Task: estimate the r2SCAN result for t-phase Hf0.5Zr0.5O2 (P42/nmc) with 9.38% Co (cation-site basis) and 4.69% compensating O vacancies (O-site basis) (zero stress, one Zr15Hf14Co3O61 special quasirandom structure (SQS)) (remark: the same calculation in r2SCAN+rVV10 missed its lab check).
Answer: relative energy with respect to the ferroelectric Pca2_1 phase -20.8 meV per formula unit

Q: What does LDA give for orthorhombic HfO2 (Pbcn, nonpolar) doped with 3.12 cation% La and 1.56 anion% F (zero stress, one Hf31LaO63F special quasirandom structure (SQS)) (remark: not checked against measurements)?
A: The relative energy with respect to the ferroelectric Pca2_1 phase is 117.0 meV per formula unit.

Task: estimate the r2SCAN result for m-Hf0.5Zr0.5O2 (space group P21/c) with substitutional La at 12.5% and Si at 6.25% of cation sites plus charge-compensating vacancies at 3.12% of O sites (zero stress, one Hf13Zr13La4Si2O62 special quasirandom structure (SQS)) (remark: not checked against measurements).
Answer: relative energy with respect to the ferroelectric Pca2_1 phase 9.1 meV per formula unit

Q: What does HSE06 on r²SCAN+rVV10 geometries give for t-phase (P42/nmc) ZrO2 with Al and Y dopants on 3.12% and 3.12% of the cation sites and compensating vacancies on 1.56% of the O sublattice (zero stress, one Zr30AlYO63 special quasirandom structure (SQS)) (remark: the same calculation in r2SCAN+rVV10 missed its lab check)?
A: The relative energy with respect to the ferroelectric Pca2_1 phase is 1.6 meV per formula unit.